| formula | system | theory | remark | result |
|---|---|---|---|---|
| O monovacancy next to 2 Al substituted for 2 Hf near the interface of amorphous InGaZnO₄ capped with amorphous HfO₂ | 0.0 Å into the amorphous HfO2 from interface 1 | DFT-HSE06 | one site in one model; a metastable level; the defect moves or rebonds away from this site; involves a charge at which the stack's own anions bond to each other; an unsure charge correction; this method missed its lab check | ε(+2/+1) − E_VBM, a-InGaZnO₄ 1.56 eV |
| interstitial N near the interface of amorphous SiO2 on amorphous InGaZnO4 | 1.8 Å into the amorphous InGaZnO4 from interface 2, bonded to 1 Ga + 2 O at charge +3, bonded to 1 In + 1 O + 1 Si + 1 Zn at charge -1 | DFT-r2SCAN | one site in one model; the glass itself may hold the carrier; not converged with the cell's size; the same calculation in HSE06 missed its lab check | ε(+3/+2) − E_VBM, a-InGaZnO₄ 0.36 eV; ε(+2/+1) − E_VBM, a-InGaZnO₄ 0.59 eV |
| Al on Ga's site near the interface of amorphous Al2O3 on amorphous InGaZnO4 | 2.2 Å into the amorphous InGaZnO4 from interface 1 | DFT-HSE06 | one site in one model; a metastable level; includes a wider rearrangement of the stack; involves a charge at which the stack's own anions bond to each other; this method missed its lab check | ε(+2/+1) − E_VBM, a-InGaZnO₄ 1.88 eV |